PBE run on MoTe2, two-dimensional structure finished: mean in-plane Young's modulus of the sheet = 78.78 N/m
PBEsol run on TiPtSi (Pnma, #62), under biaxial strain of +2% in the (001) plane finished: volume = 14.9 Å³ per atom
GLLB-SC run on BaHgF4 (R-3m, #166) finished: electron effective mass = 0.77 electron masses
r²SCAN run on Au2BiScO4 (P-3m1, #164), under biaxial strain of -0.75% in the (0001) plane finished: calculated band gap = 1.53 eV